DFT results

Task: estimate the DFT-PBEsol result for the densely packed, square-faceted A step on the (111) facet of nickel in #225 (vicinal model: unreconstructed (335), single-height steps, terrace width = 7.8 Å) (remark: the same calculation in r2SCAN+rVV10 missed its lab check).
Answer: step formation energy E_step per unit cell along the step 445 meV and step formation energy β per unit length 181.8 meV/Å

Q: What does r2SCAN+rVV10 on rescaled PBEsol geometries give for the surface step with line direction [001] on the (110) plane of iridium in #225 (vicinal model: unreconstructed (650), single-height steps, terrace width = 14.9 Å) (remark: this method missed its lab check; not converged with the slab's thickness or the k-mesh)?
A: The step formation energy E_step per unit cell along the step is 304 meV and the step formation energy β per unit length is 79.0 meV/Å.

Q: What does r2SCAN+rVV10 on rescaled PBEsol geometries give for the surface step with line direction [010] on the (100) plane of platinum in #225 (vicinal model: unreconstructed (701), single-height steps, terrace width = 13.7 Å) (remark: this method missed its lab check)?
A: The step formation energy E_step per unit cell along the step is 222 meV and the step formation energy β per unit length is 56.5 meV/Å.